Calculated properties

* SiFN(CH<sub>3</sub>)<sub>2</sub>* → SiN(CH<sub>3</sub>)<sub>2</sub>* + F* on Si-terminated HfSi(210) (b < c < a): rev-vdW-DF2 d(Si–F) at the transition state for the bond being cleaved 2.26 Å, ν‡ (magnitude of the imaginary frequency, fixed slab) 186 cm^-1, Bader charge on the adsorbate in the transition state (net) -0.82 e, zero-point energy contribution to the forward activation barrier -0.05 eV